DFT results

* chalcopyrite MgSiAs2 in I-42d, (110) surface: r2SCAN (remark: on (110), C next to Si, H to As) final-state energy for CH4 dissociation onto adjacent sites (r2SCAN) -0.64 eV
* Mg2Zr2Ti in I4/mmm, (001) surface: r2SCAN (remark: on (001), C next to Mg, H to Zr) final-state energy for CH4 dissociation onto adjacent sites (r2SCAN) 0.32 eV